Simulation summary

At the ωB97X-D3(BJ) level, the gas-phase abstraction SiH(CH3)3 + Cl → SiH(CH2)(CH3)2 + HCl shows a C-H distance (reacting bond in the first reactant) of 1.10 Å, a C-H Mayer bond order (reacting bond in the first reactant) of 0.93 and a Hirshfeld charge on the C at the reaction site in the first reactant of -0.24 e. According to ωB97X-D3(BJ), the transition state of the gas-phase abstraction Cu(P(CH3)3)(acac) + OH → Cu(CH3C(O)CHC(CH2)O)(P(CH3)3) + H2O (doublet path; acac: acetylacetonate) has a C-H distance (breaking bond) of 1.23 Å, a C-H Mayer bond order (breaking bond) of 0.65, a O-H distance (forming bond) of 1.29 Å and a O-H Mayer bond order (forming bond) of 0.40.